Simulation summary

r²SCAN run on HfZrNb2O8 (Pmm2), +1.5% biaxial strain in the (001) plane finished: calculated band gap = 0.0 eV
LDA run on AlGaTa₂ (Cmmm) finished: calculated band gap = 0.0 eV
HSEsol run on Hf₂ScKO₆ (Amm2) finished: calculated band gap = 5.1 eV
PBEsol run on PtHfSe₁₀, atomically thin sheet finished: calculated band gap = 0.0 eV
PBEsol run on ZnMgSeTe (Pmm2), +1.5% (001) biaxial strain, out-of-plane dimension fixed finished: calculated band gap = 1.2 eV
r2SCAN+rVV10 run on SnSiO₄ (I4₁md), biaxial ε∥ = -2.4%, (001) plane finished: calculated band gap = 3.5 eV
vdW-DF2 run on RuFe (R-3m) (remark: not the ground state) finished: calculated band gap = 0.0 eV
GW (G0W0 from PBE) run on anatase-type SnO2 (I41/amd), +1% uniaxial strain along [001] finished: calculated band gap = 3.4 eV [lab value: unstrained SnO2 (P42/mnm): band gap = 3.6 eV (bulk)]
PBEsol run on WTiCN (P3m1) finished: calculated band gap = 0.0 eV
HSE06 run on Cs2ScInI6 (Fm-3m) finished: calculated band gap = 2.9 eV
PBE run on Hg₃Cu (Pm3̄m) finished: calculated band gap = 0.0 eV
HSE06 run on beta-NaS finished: calculated band gap = 2.4 eV